crystal; symmetry; system; method; mean distance from Si to 2 O neighbours (for the defect's Si) [Å]; bond length F-Hf (the shortest at the defect) [Å]
monoclinic HfO2; P21/c; F on O's site next to Si on Hf's site, charge +1, at a 3-fold site of O, C1 symmetry; PBEsol at r2SCAN's lattice; 1.737; 2.130